Q: What does LAK ΔSCF on r2SCAN geometries give for a Mo atom (bonded to 1 O at 2.06 Å and 9 Mo at 2.59 to 3.24 Å; 4.3 Å from the defect's centre; in the electrode's outer plane) at N on O's site (1.0 Å outside the electrode's outer plane) in a stack of amorphous Al2O3 between Mo(110) electrodes with 6.2 more O per nm² (remark: atoms' shifts narrowly missed their lab check; one small model of the interface; the stack has a lower, rebuilt form; includes a wider rearrangement of the stack; atoms move off their sites)?
A: The Mo 3d BE shift vs. the same atom without the defect is -0.31 eV.

Q: What does PBEsol ΔSCF on r2SCAN geometries give for the P–Cl complex (PS–ClS) in 2H-MoS₂ (2H polytype, at the measured lattice, charge 0, atom: Mo with 4 S at 2.39 to 2.40 Å, 1 P at 2.43 Å and 1 Cl at 2.46 Å, 2.4 Å from the defect) (remark: such values missed their lab check, which had only other elements)?
A: The Mo 3d core-level shift relative to the perfect crystal is -0.08 eV.